When 121Sb Mössbauer spectroscopy of Y6SbAs2S3 [C2/m] is calculated with r²SCAN, the Sb IS vs. InSb is 1.64 mm/s, the e²qQ for Sb is -0.81 mm/s, the EFG tensor eigenvalue Vzz for Sb is 1.84 ×10²¹ V/m² and the electric field gradient asymmetry η at the antimony nucleus is 0.63. We ran r²SCAN+U+rVV10 on MnHfBr6 [P-31c] and found that its heat of formation is -1.47 eV atom⁻¹.